Computed values

Compound & Theory & Remark & Result \\
\hline
single Cu adatom on one layer of pseudomorphic Rh on Ru(0001) & transition-state theory on RPBE with r²SCAN+rVV10's prefactor & not checked against measurements; the added element's arrangement is assumed & hop frequency per pathway in the easiest direction at 25 °C 6.6e+10 s⁻¹ \\
single Rh adatom on a (1×1) Rh monolayer on Cu(111) & transition-state theory on PBEsol & not checked against measurements; the added element's arrangement is assumed; the prefactor is assumed, and may be tenfold off; only a scale, as the barrier is under 3 kT & hop frequency per pathway in the easiest direction at 100 °C 6.7e+11 s⁻¹; hop frequency per pathway in the easiest direction at 250 °C 1.9e+12 s⁻¹; hop frequency per pathway in the easiest direction at 400 °C 3.6e+12 s⁻¹ \\